Simulation summary

crystal; system; functional; remark; avg. bond length (stretching bonds) [angstrom]
hydroxylated α-cristobalite SiO₂(101) (single silanols, 4.9 OH/nm²); "band of the Hf-O stretch of OH bonded to Hf (the lower in wavenumber of 2 such; one mode per cell) at the reacting site after the step Hf-O-H* + SiCl4 → Hf-O-SiCl3* + HCl (earlier: HfCl4 binds at O-H and loses Cl as HCl, then H2O replaces the grafted group's Cl with OH, releasing HCl (three times)), A_cell = 1.6 nm²"; DFT-PBEsol; the product may have lower forms; 2.032
H-saturated Si(100)-2×1 (two H per dimer, one on each Si); "band of the C-H stretch of CH2 bonded to two C (mixed with the antisymmetric C-H stretch of CH2 bonded to C and Si; one mode per cell) at the reacting site after the step Si-H* + Si(nPr)Cl3 → Si-Si(nPr)Cl2* + HCl, A_cell = 1.2 nm²"; DFT-PBEsol; the product may have lower forms; 1.107
α-Al₂O₃(0001) (hydroxylated, bridging OH: 15.3 nm⁻²); "band of the O-H stretch of OH bonded to two Al (the lower in wavenumber of 2 such; 4 modes per cell) at the reacting site before the step O-H* + HfI4 → O-HfI3* + HI, A_cell = 1.4 nm²"; DFT-PBEsol; -; 0.973
hydroxylated (1̄11) face of monoclinic-phase HfO₂ with singly coordinated OH at 2.3 nm⁻² and bridging OH at 2.3 nm⁻²; band of the O-H stretch of OH bonded to Hf (2 modes per cell) at the reacting site before the step Mo(CO)6 → Mo(CO)5* + CO, A_cell = 1.3 nm²; DFT-PBEsol; -; 0.972
β-Si3N4(0001) with 6.0 Si-H and 6.0 NH per nm²; "band of the antisymmetric Si-N stretch of NH bonded to two Si (mixed with the bend of SiH bonded to three N; bend of NH bonded to two Si; 9 modes per cell), A_cell = 1.5 nm²"; DFT-PBEsol; -; 1.723
H-saturated Ge(100)-2×1 (two H per dimer, one on each Ge); band of the Ge-H stretch of GeH bonded to three Ge (3 modes per cell) at the reacting site after the step Ge-H* + Hf(NMe2)4 → Ge-Hf(NMe2)3* + HNMe2, A_cell = 1.3 nm²; DFT-PBEsol; the product may have lower forms; 1.555
clean GaN(0001)-2×2 with Ga adatoms; band of the Ga-H stretch of GaH bonded to three N (one mode per cell) at the reacting site after the step H2(g) → H* + H* (at an adatom and the nearest rest atom (bare Ga and bare Ga)), A_cell = 1.0 nm²; rev-vdW-DF2; the product may have lower forms; 1.563
hydrogen-terminated Si₀.₅Ge₀.₅(100) (2×1 reconstruction, one hydrogen atom at each end of every dimer); "band of the antisymmetric Hf-N stretch of N bonded to two C and Hf (mixed with the rock of CH3 bonded to N; 2 modes per cell) at the reacting site after the step Si-H* + Hf(NMe2)4 → Si-Hf(NMe2)3* + HNMe2, A_cell = 1.2 nm²"; DFT-PBEsol; "one random arrangement of the alloy; the product may have lower forms"; 2.005